Calculated properties

We ran DFT (PBEsol) on Cu4Si2Se5S in Cm and found that its formation energy per atom is -0.30 eV atom⁻¹.

We ran r2SCAN meta-GGA on Ti4GaC2S in P-6m2 and found that its formation energy per atom is -1.17 eV atom⁻¹.

When Al1 Ge1 P1 Sr2 in P2$_{1}$/m is calculated with HSE06 hybrid DFT, the formation energy per atom is -0.80 eV atom⁻¹.

We ran PET-OMAD-S (machine-learned potential) on Mo1 Rh4 Zr5 in P4/mmm and found that its formation energy per atom is -0.65 eV atom⁻¹.

When Ag2 Cl6 Rh1 in R-3 is calculated with r²SCAN+D3(BJ), the formation energy per atom is -0.73 eV atom⁻¹.

When YClBr2 in C2/m is calculated with DFT-LDA (remark: doubtful: it includes the strain energy of another functional's geometry), the formation energy per atom is -2.31 eV atom⁻¹.

We ran DFT-LDA on Cd2 Cu4 Se5 Si2 Te3 in Cm (remark: doubtful: it includes the strain energy of another functional's geometry) and found that its formation energy per atom is -0.16 eV atom⁻¹.

We ran PET-MAD-S 1.6 (machine-learned potential) on Hg2 S3 Sn4 Te3 in Pm and found that its formation energy per atom is -0.28 eV atom⁻¹.